First-principles data

RPBE on r²SCAN geometries predicts that neutral Vac_Ta in TaN (tantalum nitride) (P-62m) (remark: not checked against measurements) has a formation energy (against bulk Ta) of 2.15 eV.
rev-vdW-DF2 on r²SCAN+rVV10 geometries gives the reaction Si-O + H2 → Si-H + H-O of one molecule with one Si-O bond in Si36F8O68 model of FSG (SiOF) containing 7 atom % F (site selected as typical, Si–O distance 1.62 Å, first shell of 4 O for the attacked Si and 2 Si for the leaving O, Si–O–Si = 142°) (remark: barely checked against measurements; the glass is a bond-switching model; probably about 0.2 eV too low, to judge by coupled cluster on molecules) a transition-state energy (relative to the free gas and the empty glass) of 2.56 eV and an activation barrier (from the molecule's lowest state beside the bond) of 2.71 eV.
HSE06 hybrid DFT gives As_O in C-type yttrium oxide (remark: a further charge may be stable; not checked against measurements) a highest stable charge of 5 e and a lowest stable charge of -1 e.
HSE06 hybrid DFT predicts that the Li_Zn–Si_Ga complex in InGaZnO4 (IGZO) (P2/m) (Ga and Zn ordered in rows, charge +1, spin 1/2, about C1 symmetry, nucleus: Ga with 4 O at 1.84 to 1.87 Å, 2.66 Å from the atom with the most spin) (remark: the isotropic part lacks core polarization) has a principal ⁶⁹Ga hyperfine value (smallest in size) of -31.0 MHz, a principal ⁶⁹Ga hyperfine value (middle in size) of -31.4 MHz and a principal ⁶⁹Ga hyperfine value (largest in size) of -31.9 MHz.
HSE06 hybrid DFT gives wurtzite GaN with 4.17% Zn and 4.17% Zr on the cation sublattice (0 GPa, Ga44Zn2Zr2N48 quasirandom supercell, single configuration, one polar domain) (remark: not checked against measurements) an elastic constant C11 of 347 GPa, an elastic constant C12 of 134 GPa, an elastic constant C13 of 103 GPa, an elastic constant C33 of 368 GPa and an elastic constant C44 of 94 GPa.
rev-vdW-DF2 predicts that SiHCH2CHCH2* ⟶ SiCH2CHCH2* + H* at the Si-terminated (011) facet of IrSi (lattice constants b < a < c) (remark: not checked against measurements) has a reaction energy (each species adsorbed separately) of 0.01 eV.
HSE06 ΔSCF on r²SCAN+rVV10 geometries predicts that a C atom (bonded to 2 H, C and Ga; one of 3 alike) of intact adsorbed GaEt3 on a-HfO2 (6.7 OH/nm²) (coverage = 0.84/nm2) (remark: its lab check passed, but had no case like this; one small patch, and a learned potential made the glass) has a core-level C 1s binding energy (from the vacuum level of the adsorbate-free surface, calibrated to one measured line) of 287.50 eV.
harmonic transition-state theory on r²SCAN+rVV10//rev-vdW-DF2 gives the reaction Ti(CH3)Cl3* → Ti(CH2)Cl3* + H* on Al-terminated γ-TiAl(110) (remark: the same calculation in rev-vdW-DF2 missed its lab check on barriers; the slab's lower magnetic state isn't used) a log10 of the forward rate constant in s⁻¹ (200 °C) of -1.0, a log10 of the forward rate constant in s⁻¹ (300 °C) of 1.5, a log10 of the forward rate constant in s⁻¹ (400 °C) of 3.2, a log10 of the backward rate constant in s⁻¹ (300 °C, per site at unit coverages) of 0.8 and a log10 of the reaction probability per collision from the gas (300 °C) of 0.0.
r²SCAN with HSE06 band edges predicts that Pd_Al in wurtzite aluminum nitride (under the most favourable growth conditions for the dopant, Δμ_Pd = -0.13 eV and Δμ_Al = -2.23 eV relative to the elemental phases) (remark: an unsure finite-size correction; not checked against measurements) has a formation energy with Fermi level at valence band top (charge -3) of 16.24 eV.
DD-RSH-CAM gives Sb_Se in 2H-tungsten diselenide (remark: may be too deep; this method missed its lab check) a transition level above valence band (0/-1) of 0.17 eV and a transition level below conduction band (0/-1) of 1.33 eV.
r2SCAN meta-GGA predicts that Ca2Pd3Ge (R-3m) (remark: not checked against measurements) has a ballistic conductance per area (across the (0001) plane) of 0.455 ×10¹⁵ S/m², a ballistic conductance per area (across the (10-10) plane) of 0.302 ×10¹⁵ S/m², a ballistic conductance per area (across the (11-20) plane) of 0.305 ×10¹⁵ S/m², a ballistic conductance per area (across the (10-11) plane) of 0.321 ×10¹⁵ S/m² and a ballistic conductance per area (mean over all planes) of 0.365 ×10¹⁵ S/m².
B2GP-PLYP-D3(BJ)//ωB97X-D3(BJ) gives gaseous C2F3Br (name: bromotrifluoroethylene) a vertical ionization energy of 9.85 eV and an adiabatic ionization energy of 9.46 eV.